Computed values

At the LDA level, Ir1 P4 Rh3 S4 (R3) (remark: doubtful: it includes the strain energy of another functional's geometry) shows an energy of mixing from IrPS and RhPS in the P213 structure of -0.377 meV/atom.